First-principles data

InCl3, 2D sheet, keeping the InBr3 lattice
functional: BLYP
ionization potential: 7.81 eV

Mo2S3Se, sheet, +2.4% biaxial strain in its plane
functional: DFT-r2SCAN
remark: doubtful
ionization potential: 5.99 eV

HfSeTe, 2D sheet, in-plane ε_xx = ε_yy = +3%
functional: WC
ionization potential: 4.82 eV

Mo2SeTe3, 2D sheet, uniaxially strained in-plane by +1%, normal to a shortest lattice vector, remaining dimensions unchanged
functional: optB88-vdW
remark: doubtful
ionization potential: 5.07 eV

PbBr2, 2D sheet, in-plane ε_xx = ε_yy = +4.8%
functional: HSE06@PBE
ionization potential: 7.46 eV

SiSSe, sheet
functional: DFT-PBE
remark: doubtful
ionization potential: 5.96 eV

Sn2STe, 2D sheet, in-plane ε_xx = ε_yy = +2%
functional: LAK
ionization potential: 4.33 eV

Sb2Se3, 2D sheet
functional: DFT-PBEsol
ionization potential: 5.17 eV

Ga2SeS, 2D sheet, in-plane ε_xx = ε_yy = -1%
functional: HSE03
remark: doubtful
ionization potential: 6.55 eV

BiSb3Se2Te4, 2D sheet
functional: HSE06@PBE
ionization potential: 5.33 eV

Sb4Se3Te3, sheet
functional: DFT-PBEsol
ionization potential: 5.17 eV

ZnCdCl4, 2D sheet, in-plane ε_xx = ε_yy = +2%
functional: PW91
ionization potential: 7.99 eV